| Compound | Symmetry | System | Functional | Remark | Result |
|---|---|---|---|---|---|
| YNi2In | P63/mmc | - | PBEsol+DMFT | - | largest lasting moment of a d shell in the paramagnet 0.057 μB; largest instantaneous moment of a d shell 0.983 μB; mass enhancement of the quasiparticles 1.207 |
| ZrTiAg | I4mm | - | PBEsol+DMFT | - | largest lasting moment of a d shell in the paramagnet 0.133 μB; largest instantaneous moment of a d shell 1.662 μB; mass enhancement of the quasiparticles 1.113 |
| Nb3Co2Ga3 intermetallic | P-62m | - | PBEsol+DMFT | - | largest lasting moment of a d shell in the paramagnet 0.401 μB; largest instantaneous moment of a d shell 1.743 μB; mass enhancement of the quasiparticles 1.436 |
| rhombohedral bismuth ferrite | - | - | PBEsol+DMFT | - | largest lasting moment of a d shell in the paramagnet 4.685 μB; largest instantaneous moment of a d shell 4.713 μB |
| molybdenum tetraboride | P63/mmc | - | PBEsol+DMFT | - | largest lasting moment of a d shell in the paramagnet 0.017 μB; largest instantaneous moment of a d shell 1.714 μB; mass enhancement of the quasiparticles 1.047 |
| Hf3MoRu2 intermetallic | P4/mmm | - | PBEsol+DMFT | - | largest lasting moment of a d shell in the paramagnet 0.220 μB; largest instantaneous moment of a d shell 1.772 μB; mass enhancement of the quasiparticles 1.115 |
| nickel phosphorus triselenide | C2/m | +3.6% biaxial strain parallel to (001) | PBEsol+DMFT | not the ground state | largest lasting moment of a d shell in the paramagnet 1.818 μB; largest instantaneous moment of a d shell 1.880 μB |
| ScNi5 | F-43m | - | PBEsol+DMFT | - | largest lasting moment of a d shell in the paramagnet 0.494 μB; largest instantaneous moment of a d shell 1.034 μB; mass enhancement of the quasiparticles 1.876 |
| Y2ZnNi3 intermetallic | R-3m | - | PBEsol+DMFT | - | largest lasting moment of a d shell in the paramagnet 0.038 μB; largest instantaneous moment of a d shell 1.008 μB; mass enhancement of the quasiparticles 1.171 |
| Y2NiZnSi2 | Pmm2 | at 10 GPa | PBEsol+DMFT | - | largest lasting moment of a d shell in the paramagnet 0.027 μB; largest instantaneous moment of a d shell 1.000 μB; mass enhancement of the quasiparticles 1.057 |
| Hf2TiRh | P4/mmm | - | PBEsol+DMFT | - | largest lasting moment of a d shell in the paramagnet 0.268 μB; largest instantaneous moment of a d shell 1.654 μB; mass enhancement of the quasiparticles 1.108 |
| VCr3S6 (vanadium chromium sulfide) | R-3 | - | PBEsol+DMFT | not the ground state | largest lasting moment of a d shell in the paramagnet 3.064 μB; largest instantaneous moment of a d shell 3.284 μB |
| TiSe | P-6m2 | - | PBEsol+DMFT | - | largest lasting moment of a d shell in the paramagnet 0.062 μB; largest instantaneous moment of a d shell 1.619 μB; mass enhancement of the quasiparticles 1.232 |
| ScAgNiSn intermetallic | F-43m | - | PBEsol+DMFT | - | largest lasting moment of a d shell in the paramagnet 0.071 μB; largest instantaneous moment of a d shell 0.952 μB; mass enhancement of the quasiparticles 1.161 |
| Ru2CO | R3m | - | PBEsol+DMFT | - | largest lasting moment of a d shell in the paramagnet 0.053 μB; largest instantaneous moment of a d shell 1.627 μB |
| MnGaSi | I4/mmm | - | PBEsol+DMFT | - | largest lasting moment of a d shell in the paramagnet 0.297 μB; largest instantaneous moment of a d shell 1.816 μB; mass enhancement of the quasiparticles 1.305 |